Simulation summary

r²SCAN+rVV10//rev-vdW-DF2 run on reaction WOCl4(g) + 2 H2(g) → W(s) + 1/2 O2(g) + 4 HCl(g) (remark: this method missed its lab check, putting depositions too far uphill) finished: ΔE_elec of reaction = 3.69 eV, reaction free energy at 200 °C with each gas at 1 bar = 2.61 eV, reaction free energy at 300 °C with each gas at 1 bar = 2.39 eV, reaction free energy at 400 °C with each gas at 1 bar = 2.17 eV
RPBE//rev-vdW-DF2 run on the reaction Mo(C6H6)2(g) + 2 SiH3CH3(g) → MoSi2(s) + 7 C2H2(g) + 5 H2(g) (remark: this method missed its lab check, putting depositions too far uphill) finished: ΔE_elec of reaction = 13.88 eV, reaction free energy at 200 °C with each gas at 1 bar = 6.49 eV, reaction free energy at 300 °C with each gas at 1 bar = 5.17 eV, reaction free energy at 400 °C with each gas at 1 bar = 3.83 eV
r²SCAN+rVV10//rev-vdW-DF2 run on reaction Pt(CH3)3Cp(g) + 8 H2O(g) → Pt(s) + 8 CO(g) + 15 H2(g) (remark: this method missed its lab check, putting depositions too far uphill) finished: ΔE_elec of reaction = 14.30 eV, reaction free energy at 200 °C with each gas at 1 bar = 2.77 eV, reaction free energy at 300 °C with each gas at 1 bar = 1.01 eV, reaction free energy at 400 °C with each gas at 1 bar = -0.78 eV
optB88-vdW//rev-vdW-DF2 run on reaction TiCpCl3(g) + 7/2 SiH3CH3(g) → TiSi2(s) + 3/2 SiCl2(g) + 17/4 C2H2(g) + 35/4 H2(g) (remark: this method missed its lab check, putting depositions too far uphill) finished: ΔE_elec of reaction = 15.01 eV, reaction free energy at 200 °C with each gas at 1 bar = 7.60 eV, reaction free energy at 300 °C with each gas at 1 bar = 6.31 eV, reaction free energy at 400 °C with each gas at 1 bar = 5.01 eV